Computed values

4H-SiC (P6_3mc, no. 186), v_{C}-Sc_{Si} complex, on the hexagonal site of C and the quasi-cubic site of Si, net spin 0 μB at charge -1 and 1 μB at charge -2 by HISS (remark: the spin is unsure; a lower electronic state was found; such values missed their lab check) => relaxation energy (charge -1, from the geometry of charge -2) 0.53 eV, Huang Rhys factor (charge -1, from the geometry of charge -2) 11, effective phonon energy (charge -1, along the -1/-2 configuration coordinate) 44 meV, relaxation energy (charge -2, from the geometry of charge -1) 0.54 eV, Huang Rhys factor (charge -2, from the geometry of charge -1) 11, effective phonon energy (charge -2, along the -1/-2 configuration coordinate) 46 meV